We ran PBEsol on HSE06 geometries on an interstitial Cr atom in alpha-Ge (at the measured lattice, charge +1, spin 5/2, about Td symmetry, nucleus: Ge with 4 Ge at 2.45 Å, 6.19 Å from the atom with the most spin, mean of 12 alike) (remark: the isotropic part lacks core polarization) and found that its isotropic ⁷³Ge hyperfine constant is -0.75 MHz and its ⁷³Ge axial hyperfine parameter b (defined by A∥ = a + 2b) is -0.03 MHz. We ran PBEsol on HSE06 geometries on the N-N pair (N_O–N_O) in rutile GeO2 (P4_2/mnm) (charge +1, spin 1/2, about C1 symmetry, nucleus: Ge with 5 O at 1.86 to 1.94 Å and 1 N at 1.96 Å, 2.74 Å from the atom with the most spin) (remark: this charge is never the stable one; the isotropic part lacks core polarization) and found that its isotropic ⁷³Ge hyperfine constant is -23.1 MHz and its ⁷³Ge axial hyperfine parameter b (defined by A∥ = a + 2b) is -1.15 MHz.